Simulation summary

Si5C (space group P3m1), +1.6% biaxial strain in the (0001) plane, other dimensions held
functional: DFT-r2SCAN
DOS within ~0.2 eV of E_F: 0.042 states/eV per atom
strain energy: 6.318 meV/atom
mean in-plane stress σ_∥ (positive = tensile): 3.726 GPa

beta-tin, +1.6% biaxial strain in the (100) plane
functional: LAK
DOS within ~0.2 eV of E_F: 0.488 states/eV per atom
mean carrier speed at the Fermi energy: 12.26 10⁵ m/s
strain energy: 3.653 meV/atom
mean in-plane stress σ_∥ (positive = tensile): 1.067 GPa

La2Ag3AuSi4 (space group C222), at 3 GPa
functional: BEEF-vdW
DOS within ~0.2 eV of E_F: 0.260 states/eV per atom

LiNi2P2 (space group I4/mmm)
functional: optB88-vdW
DOS within ~0.2 eV of E_F: 0.530 states/eV per atom

Co2In2Ge (space group P-3m1)
functional: DFT (LDA)
DOS within ~0.2 eV of E_F: 0.729 states/eV per atom

YAgAu2 (space group P4/mmm), on the lattice of YRhAu2
functional: WC+SOC
DOS within ~0.2 eV of E_F: 0.630 states/eV per atom
mean carrier speed at the Fermi energy: 5.120 10⁵ m/s

ZrTa3Zn2 (space group Fmm2)
functional: WC
DOS within ~0.2 eV of E_F: 0.836 states/eV per atom

RuPdZnGa (space group F-43m)
functional: DFT (LDA)
DOS within ~0.2 eV of E_F: 0.347 states/eV per atom
mean carrier speed at the Fermi energy: 6.132 10⁵ m/s

ScIr2Ga (space group Fm-3m), -1% biaxial strain in the (110) plane
functional: DFT-r2SCAN
DOS within ~0.2 eV of E_F: 0.093 states/eV per atom
strain energy: 3.757 meV/atom
mean in-plane stress σ_∥ (positive = tensile): -4.124 GPa

La2Co3Ge (space group R-3m)
functional: DFT-PBEsol
DOS within ~0.2 eV of E_F: 0.737 states/eV per atom
modulus of rigidity (Hill average): 24.35 GPa
Young's modulus (Voigt–Reuss–Hill average): 68.43 GPa
c11: 188.5 GPa
c12: 65.50 GPa
c13: 94.30 GPa

WNi2 (space group Immm), on the lattice of WPt2
functional: PBEsol+SOC
DOS within ~0.2 eV of E_F: 0.829 states/eV per atom

manganese metagermanate (space group Pmma)
functional: rVV10
remark: not the ground state
DOS within ~0.2 eV of E_F: 0.186 states/eV per atom
degree of spin polarisation around E_F: 24.52 %
modulus of rigidity (Hill average): 31.98 GPa
Young's modulus (Voigt–Reuss–Hill average): 83.54 GPa
highest spin magnetic moment among all atomic sites: 3.982 μ_B
Poisson's ratio from the Hill-averaged bulk and shear moduli: 0.306
measured: MnGeO3 (orthopyroxene (enstatite type), Pbca): ordered moment 4.04 μB (for Mn, 4.2 K, second Mn sublattice, neutron diffraction)

Ti2CuAl5 (space group Cmmm)
functional: optB88-vdW
DOS within ~0.2 eV of E_F: 0.343 states/eV per atom

FeNi4 (space group Immm)
functional: DFT-PBEsol
DOS within ~0.2 eV of E_F: 1.176 states/eV per atom
degree of spin polarisation around E_F: -71.79 %
modulus of rigidity (Hill average): 106.3 GPa
Young's modulus (Voigt–Reuss–Hill average): 275.3 GPa
highest spin magnetic moment among all atomic sites: 2.667 μ_B
Poisson's ratio from the Hill-averaged bulk and shear moduli: 0.295

HfZrZnAg (space group P4mm)
functional: optB86b-vdW
DOS within ~0.2 eV of E_F: 0.431 states/eV per atom
mean carrier speed at the Fermi energy: 4.606 10⁵ m/s

MnHgS2 (space group Pmc21)
functional: DFT (LDA)
remark: not the ground state
DOS within ~0.2 eV of E_F: 0.077 states/eV per atom
degree of spin polarisation around E_F: 6.67 %
highest spin magnetic moment among all atomic sites: 4.188 μ_B

MoCuAl (space group P4/nmm)
functional: HISS
DOS within ~0.2 eV of E_F: 0.299 states/eV per atom

Sc3Se2P2 (space group C2/m)
functional: optB88-vdW
DOS within ~0.2 eV of E_F: 0.410 states/eV per atom

ScZrZn6 (space group P-6m2), on the lattice of YZrZn6
functional: OFR2
DOS within ~0.2 eV of E_F: 0.466 states/eV per atom

TaCu (space group Pnma)
functional: rev-vdW-DF2
DOS within ~0.2 eV of E_F: 0.828 states/eV per atom

WNb2CN2 (space group Amm2)
functional: HSE12s+SOC
DOS within ~0.2 eV of E_F: 0.042 states/eV per atom

CuZnAs (space group P63mc), +1.6% biaxial strain in the (11-20) plane
functional: r2SCAN+D4
DOS within ~0.2 eV of E_F: 0.058 states/eV per atom

ZrTi2TaN4 (space group R3m)
functional: DFT-PBEsol
DOS within ~0.2 eV of E_F: 0.388 states/eV per atom
modulus of rigidity (Hill average): 173.1 GPa
Young's modulus (Voigt–Reuss–Hill average): 435.6 GPa
c11: 510.8 GPa
c12: 167.1 GPa
c13: 217.3 GPa

V5W4 (space group P-3m1)
functional: HISS
DOS within ~0.2 eV of E_F: 0.714 states/eV per atom